First-principles data

| formula | system | method | remark | result |
|---|---|---|---|---|
| gas-phase reaction ZnCl(NEt2) → ZnHCl + EtN=CHMe | - | PBE0-D3(BJ) | not checked against measurements | enthalpy change of the reaction at 298 K 90.5 kJ mol⁻¹; reaction entropy at a temperature of 298 K and a pressure of 1 bar 163 J/(mol K) |
| the gas-phase insertion MoO2Br2 + SiCl2 → MoO2(SiBrCl2)Br | - | ωB97M-V//ωB97X-D3(BJ) | this method missed its lab check on transition metals' reaction enthalpies; a species has a lower, rearranged form | ΔH of reaction at 298 K -103.9 kJ mol⁻¹; reaction Gibbs energy Δ<sub>r</sub>G at 100 °C and 1 bar -43.0 kJ mol⁻¹; reaction Gibbs energy Δ<sub>r</sub>G at 200 °C and 1 bar -25.4 kJ mol⁻¹; reaction Gibbs energy Δ<sub>r</sub>G at 300 °C and 1 bar -7.8 kJ mol⁻¹; reaction Gibbs energy Δ<sub>r</sub>G at 400 °C and 1 bar 9.8 kJ mol⁻¹ |
| the gas-phase reaction Ni(tmeda)Cl2 → NiCl2 + tmeda | tmeda: tetramethylethylenediamine | rev-vdW-DF2//PBE0-D3(BJ) | not checked against measurements | molar reaction enthalpy at 298 K 178.7 kJ mol⁻¹ |
| gas-phase ligand exchange Pt(MeCp)(CH3)3 + Al(CH3)2Cl → Pt(MeCp)(CH3)2Cl + Al(CH3)3 | - | PBE0-D3(BJ)//ωB97X-D3(BJ) | not checked against measurements | ΔH of reaction at 298 K 96.6 kJ mol⁻¹ |
| gas-phase reaction SiH3(NEt2) → SiH4 + EtN=CHMe | - | CCSD(T)//PBE0-D3(BJ) | not checked against measurements | enthalpy change of the reaction at 298 K 110.2 kJ mol⁻¹ |
| insertion channel of the gas-phase GeH<sub>2</sub> + GeH<sub>4</sub> reaction leading to GeH<sub>3</sub>GeH<sub>3</sub> | - | ωB97M-V//ωB97X-D3(BJ) | - | ΔH of reaction at 298 K -180.5 kJ mol⁻¹; reaction Gibbs energy Δ<sub>r</sub>G at 100 °C and 1 bar -128.2 kJ mol⁻¹; reaction Gibbs energy Δ<sub>r</sub>G at 200 °C and 1 bar -114.2 kJ mol⁻¹; reaction Gibbs energy Δ<sub>r</sub>G at 300 °C and 1 bar -100.5 kJ mol⁻¹; reaction Gibbs energy Δ<sub>r</sub>G at 400 °C and 1 bar -86.9 kJ mol⁻¹ |
| the gas-phase reaction In(iPr)3 → InH(iPr)2 + propene | - | ωB97M-V//PBE0-D3(BJ) | not checked against measurements | enthalpy change of the reaction at 298 K 78.5 kJ mol⁻¹; ΔG (298 K, 1 bar) 28 kJ mol⁻¹; ΔG (500 K, 1 bar) -9 kJ mol⁻¹; ΔG (700 K, 1 bar) -46 kJ mol⁻¹ |
| ligand redistribution ZnCl<sub>2</sub>(g) + AlH(CH<sub>3</sub>)<sub>2</sub>(g) → ZnHCl(g) + Al(CH<sub>3</sub>)<sub>2</sub>Cl(g) | - | r2SCAN-D4//ωB97X-D3(BJ) | not checked against measurements | ΔH of reaction at 298 K -67.1 kJ mol⁻¹ |
| gas-phase SiH<sub>2</sub>Cl<sub>2</sub> activation by Ir(CH<sub>2</sub>CHCH<sub>2</sub>)(CO)<sub>2</sub> through oxidative addition to yield IrH(CH<sub>2</sub>CHCH<sub>2</sub>)(SiHCl<sub>2</sub>)(CO)<sub>2</sub> | - | ωB97M-V//ωB97X-D3(BJ) | this method missed its lab check on transition metals' reaction enthalpies | ΔH of reaction at 298 K -107.6 kJ mol⁻¹; reaction Gibbs energy Δ<sub>r</sub>G at 100 °C and 1 bar -42.1 kJ mol⁻¹; reaction Gibbs energy Δ<sub>r</sub>G at 200 °C and 1 bar -23.9 kJ mol⁻¹; reaction Gibbs energy Δ<sub>r</sub>G at 300 °C and 1 bar -5.8 kJ mol⁻¹; reaction Gibbs energy Δ<sub>r</sub>G at 400 °C and 1 bar 12.2 kJ mol⁻¹ |
| gas-phase reaction Hf(NMe2)3(OiPr) → Hf(NMe2)3(OH) + propene | - | CCSD(T)//PBE0-D3(BJ) | not checked against measurements | enthalpy change of the reaction at 298 K 68.9 kJ mol⁻¹ |
| conversion of Ir(acac)(CO)<sub>2</sub> to IrH(acac)(NH<sub>2</sub>)(CO)<sub>2</sub> by vapor-phase oxidative addition of NH<sub>3</sub> | acac: acetylacetonate | PBE0-D3(BJ)//ωB97X-D3(BJ) | the same calculation in ωB97M-V missed its lab check on transition metals' reaction enthalpies; the path may end in a higher isomer of the product | ΔH of reaction at 298 K 93.2 kJ mol⁻¹ |
| gas-phase reaction SiMe3Cl + H2O → SiMe3(OH) + HCl | - | PBE0-D3(BJ) | - | enthalpy change of the reaction at 298 K 16.9 kJ mol⁻¹; reaction entropy at a temperature of 298 K and a pressure of 1 bar 6 J/(mol K) |
| gas-phase reaction Rh(CH2CHCH2)3 → Rh(CH2CHCH2)2 + CH2CHCH2 | - | ωB97M(2)//PBE0-D3(BJ) | not checked against measurements; far from the other functionals | molar reaction enthalpy at 298 K 260.1 kJ mol⁻¹ |
| the gas-phase reaction SbH2(OiPr) → SbH3 + Me2CO | - | ωB97M-V//PBE0-D3(BJ) | not checked against measurements | enthalpy change of the reaction at 298 K 46.9 kJ mol⁻¹; ΔG (298 K, 1 bar) 0.0 kJ mol⁻¹; ΔG (500 K, 1 bar) -32 kJ mol⁻¹; ΔG (700 K, 1 bar) -63 kJ mol⁻¹ |
| the gas-phase reaction SiF(CH3)3 → SiF(CH3)2 + CH3 | - | r2SCAN-D4//PBE0-D3(BJ) | not checked against measurements | molar reaction enthalpy at 298 K 368.7 kJ mol⁻¹ |
| the gas-phase reaction Al(dmap)I2 → Al(CH3N(CH2)CH3)I2 + CH3CHO | dmap: 1-dimethylamino-2-propoxide | optB88-vdW//PBE0-D3(BJ) | not checked against measurements | molar reaction enthalpy at 298 K 250.5 kJ mol⁻¹ |